| crystal | system | method | net Bader charge on the reacting Cu atom at the saddle point [e] | net Bader charge on the reacting C atom at the saddle point [e] | net Bader charge on the reacting F atom at the saddle point [e] |
|---|---|---|---|---|---|
| clean Cu(111) | etch step CF4(g) → CF3 (on 1 Cu) + F (on 3 Cu) (CF4 breaking its C-F bond), 0.88 nm² supercell | r2SCAN+rVV10 | 0.13 | 2.20 | -0.67 |